At the BEEF-vdW on rescaled rev-vdW-DF2 geometries level, Cl in place of one Si atom 2.3 Å below the Mo/Si-terminated tetragonal MoSi2(110) surface (remark: the same calculation in rev-vdW-DF2 missed its lab check on pure metals) shows an E_sub (Cl from HCl(g) − ½H2(g), Si to Si(s)) of 3.98 eV and a solute segregation energy (zero at the corresponding site 4.5 Å deep, negative where this site is more stable) of -0.26 eV.